Simulation summary

We ran r2SCAN+rVV10//rev-vdW-DF2 on CH3C(C)CHC(C)CH3 adsorbed on Ru(0001) precovered with 2.0 CN per nm² (1.02 nm² cell) (remark: the same calculation in rev-vdW-DF2 missed its lab check on clean surfaces) and found that its formation energy (against CH4(g) and H2(g)) is 5.28 eV and its change in adsorption energy from the clean surface (positive if weaker) is 0.05 eV.

When atomic N adsorbed on Mo(110) precovered with 10.7 F per nm² (1.12 nm² cell) is calculated with RPBE//rev-vdW-DF2 (remark: the same calculation in rev-vdW-DF2 missed its lab check on clean surfaces; the layer rearranges into a higher form than its reference, and a lower one may exist; the layer has a lower arrangement that the search missed), the formation energy (against NH3(g) and H2(g)) is -0.32 eV and the change in adsorption energy from the clean surface (positive if weaker) is 0.26 eV.

We ran HSE06 on interstitial oxygen in low-density amorphous InGaZnO4 (5.53 g/cm³) (site-averaged, EF at the CBM, relative to ½O2) (remark: a learned potential made the glass; not checked against measurements, and a related check on crystals missed) and found that its formation energy (charge 0) is 0.97 eV and its formation energy (charge -2) is -1.18 eV.